Computed values

Task: estimate the r2SCAN on HSE06 geometries result for Si on Y's site next to a vacancy of Y in cubic Y2O3 (Ia-3) (charge -1, spin 1/2, on the Y site with 6 O at a mean 2.28 Å and the Y site with 6 O at a mean 2.28 Å, about C1 symmetry, nucleus: Y with 6 O at 2.24 to 2.33 Å, 4.96 Å from the atom with the most spin) (remark: this charge is never the stable one; the isotropic part lacks core polarization).
Answer: isotropic ⁸⁹Y hyperfine coupling a -1.38 MHz and axial ⁸⁹Y hyperfine coupling b (A∥ = a + 2b) -0.58 MHz